Computed values

[GGA-PBEsol] LaFe2Zn2C (P4/mmm, no. 123) (remark: doubtful: the cell is unstable against strain in DFT): GH = 90.44 GPa, VRH-averaged elastic modulus E = 225.7 GPa, C11 = 323.0 GPa, C12 = 98.05 GPa, C13 = 85.38 GPa, C33 = 198.8 GPa
[r2SCAN meta-GGA] ordered Sr0.5Ca0.5S2 (C2/m, no. 12): formation energy = -1.52 eV atom⁻¹